Simulation summary

Formula  Symmetry  Theory  Remark  Formation energy referenced to the F-43m phases of Mg4SnSiO8 and Zn4SnSiO8 [meV/atom]
SnZn2Mg2SiO8  Imm2  DFT-HSE06  doubtful: it includes the strain energy of another functional's geometry  -2.968